Simulation summary

* wurtzite AlN in P63mc, Na substituting for Al (Na_Al), charge +2, spin 1, about C3v symmetry, nucleus: Al with 4 N at 1.87 to 1.91 Å, 3.25 Å from the atom with the most spin, mean of 3 alike: DD-PBE0 on HSE06 geometries (remark: the ground state is unsure; may be spin-contaminated; the isotropic part lacks core polarization) a_iso(²⁷Al) 13.8 MHz, axial part b of the aluminum-27 hyperfine interaction (A∥ = A_iso + 2b) 0.61 MHz
* α-Al2O3 in R-3c, N on O's site next to Zn on Al's site, charge -1, spin 1/2, about C1 symmetry, nucleus: Al with 5 O at 1.89 to 1.95 Å and 1 N at 1.94 Å, 1.94 Å from the atom with the most spin: HSE (remark: the isotropic part lacks core polarization) a_iso(²⁷Al) -17.6 MHz, axial part b of the aluminum-27 hyperfine interaction (A∥ = A_iso + 2b) 1.17 MHz